Calculated properties

When a surface Ga atom (bonded to 3 As, and to 2 O of the adsorbate; 2.1 Å below the adsorbate-free surface's top heavy atom) beside reacted O3 (split into O2 (on As and Ga) and O (on As and Ga)) on bare In0.5Ga0.5As(110) surface (0.69 nm⁻² coverage) is calculated with r2SCAN on r2SCAN+rVV10 geometries (remark: the alloy is an ordered stand-in; other products may be lower), the Bader charge of Ga (ground state) is 1.20 e and the Bader charge of Ga (with the core hole, counting its charge) is 1.22 e.

We ran r²SCAN on In on Ga's site next to In on Ga's site in β-Ga2O3 (space group C2/m) (charge 0, on the Ga site with 6 O at 1.94 to 2.07 Å) and found that its Bader charge of Ga (mean over 2 atoms 4.1 Å from the defect's centre) is 2.00 e and its Bader charge of O (mean over 2 atoms 4.7 Å from the defect's centre) is -1.30 e.

We ran r²SCAN on a pair made of an oxygen-for-nitrogen substitution and a lithium-for-gallium substitution in GaN (charge state -1) and found that its Bader charge of Ga (mean over 2 atoms 3.8 Å from the defect's centre) is 1.61 e, its Bader charge of N (mean over 2 atoms 4.0 Å from the defect's centre) is -1.62 e and its Bader charge of Ga (mean over 2 atoms 4.0 Å from the defect's centre) is 1.61 e.

We ran r²SCAN on a pair made of the phosphorus vacancy and a zinc-for-gallium substitution in GaP (charge 0, atom: Ga with 3 P at 2.39 to 2.47 Å and 1 Ga at 3.07 Å, 2.0 Å from the defect) (remark: the vacancy's electrons may be shared out unevenly) and found that its Bader charge of Ga (ground state) is 0.52 e and its change in the Bader charge of Ga (from the perfect crystal) is -0.28 e.